| Crystal | System | Functional | Remark | Result |
|---|---|---|---|---|
| the aqueous cleavage of the Si-N bond of Si(NHSiH3)(NH2)2-NHSiH3 (a cluster model of silicon nitride) by OH⁻ | 3 further explicit waters, etchant at 1 mol/L, associative path | ωB97M-V/SMD//B3LYP-D4 | this method missed its lab check | Gibbs energy of the reactant complex relative to the separated reactants (25 °C) 29.7 kJ/mol; Gibbs energy of the first transition state relative to the separated reactants (Si-O forms, 25 °C) 58.1 kJ/mol; Gibbs energy of the first intermediate relative to the separated reactants (adduct, 25 °C) 32.2 kJ/mol; Gibbs energy of the second transition state relative to the separated reactants (H transfer, 25 °C) 58.8 kJ/mol; Gibbs energy of the second intermediate relative to the separated reactants (adduct, 25 °C) 51.2 kJ/mol; Gibbs energy of the product complex relative to the separated reactants (25 °C) -10.7 kJ/mol |
| aqueous-phase water attack that cleaves the Si-C bond of a low-k carbon-doped oxide model (the SiF3-CH3 cluster) | associative pathway in pure water, 4 extra explicit H2O | ωB97M-V/SMD//B3LYP-D4 | this method missed its lab check | Gibbs energy of the reactant complex relative to the separated reactants (25 °C) 28.2 kJ/mol; Gibbs energy of the first transition state relative to the separated reactants (Si-O forms, 25 °C) 41.2 kJ/mol; Gibbs energy of the first intermediate relative to the separated reactants (adduct, 25 °C) 32.0 kJ/mol; Gibbs energy of the second transition state relative to the separated reactants (H transfer, 25 °C) 36.7 kJ/mol; Gibbs energy of the second intermediate relative to the separated reactants (adduct, 25 °C) 35.7 kJ/mol; Gibbs energy of the third transition state relative to the separated reactants (Si-C breaks and H transfer, 25 °C) 152.1 kJ/mol |